Computed values

| crystal | space group | case | method | lowest zone-center optical phonon frequency (negative if imaginary) [cm⁻¹] |
|---|---|---|---|---|
| ScBi2AlO6 | R3 | - | DFT (PBE) | 92.81 |
| ordered Ge0.25Si0.75O2 | Immm, No. 71 | - | MACE-MPA-0 (machine-learned potential) | 214.6 |
| Lu3CuS3Te2 | P-62m | - | PET-OMAD-S (machine-learned potential) | 21.31 |
| PbGe3O8 | Cmmm | - | revPBE | 60.99 |
| Li2PbO2 | C2/c | - | DFT (PBE) | -235.2 |
| CuAl3 | C2/m | +2.4% uniaxial strain along [100] | MACE-MPA-0 (machine-learned potential) | 57.86 |
| SnAuLi2 | F-43m, No. 216 | under 5 GPa pressure | DFT (PBE) | 128.7 |
| BaSr2Zr3O9 | P4/mmm | - | SevenNet-l3i5 (machine-learned potential) | -71.21 |
| Ca2PH | P3m1 | - | PET-OMat-S (machine-learned potential) | 145.1 |
| TiO2-II | - | +1.6% axial strain in the [001] direction | Buckingham (force field) | 228.9 |
| CuNiCo2 | Cm, No. 8 | - | PET-OMat-S (machine-learned potential) | 124.6 |
| Cd3Hg3Zn2Se8 | Cmm2 | +0.8% biaxial strain in the (001) plane | Stillinger-Weber (force field) | 52.45 |